- ScAuSi (space group P-6m2), hole carriers: HSE06 with spin–orbit coupling Seebeck coefficient at 300 K (doping 1e+18 per cm³) -3 μV/K, Seebeck coefficient at 300 K (doping 1e+19 per cm³) -2 μV/K, Seebeck coefficient at 300 K (doping 1e+20 per cm³) 1 μV/K, Seebeck coefficient at 300 K (doping 1e+21 per cm³) 7 μV/K
- Li3BP2O8 (space group P-1), holes: HSE06 with spin–orbit coupling (remark: The holes are so heavy that they may hop rather than move in bands, which the calculation assumes) Seebeck coefficient at 300 K (doping 1e+18 per cm³) 748 μV/K, Seebeck coefficient at 300 K (doping 1e+19 per cm³) 549 μV/K, Seebeck coefficient at 300 K (doping 1e+20 per cm³) 351 μV/K, Seebeck coefficient at 300 K (doping 1e+21 per cm³) 158 μV/K